Calculated properties

Mg2AsBiO6 (R3, No. 146)
functional: PBEsol
directionally averaged hole effective mass (harmonic mean): 2.531 m₀
Hill shear modulus: 66.88 GPa
polycrystalline Young's modulus (Hill): 173.2 GPa
c11: 255.0 GPa
c12: 107.1 GPa

lead(II) molybdate (I41/amd, No. 141)
functional: r2SCAN+rVV10
directionally averaged hole effective mass (harmonic mean): 0.590 m₀

Na2CsAs (Fm-3m, No. 225)
functional: OFR2
directionally averaged hole effective mass (harmonic mean): 0.279 m₀

In3Al3As4P2 (Cm)
functional: r²SCAN
directionally averaged hole effective mass (harmonic mean): 0.251 m₀